DFT results

At the ωB97M-V/SMD//B3LYP-D4 with no outer waters level, [Ti(C<sub>2</sub>H<sub>8</sub>O<sub>7</sub>P<sub>2</sub>)(OH)<sub>2</sub>(H<sub>2</sub>O)<sub>2</sub>]²⁺(aq) (octahedral, singlet, ligand bound by 2 phosphoryl O, protonated at alcohol O and phosphoryl O ×4; ligand, in any protonation state: 1-hydroxyethane-1,1-diphosphonate) shows a Wiberg bond order from Ti to the ligand's phosphoryl O of 0.37, a lowest Wiberg bond order from Ti to hydroxide of 1.16, a highest Wiberg bond order from Ti to hydroxide of 1.17, a lowest Wiberg bond order from Ti to water of 0.38 and a highest Wiberg bond order from Ti to water of 0.40.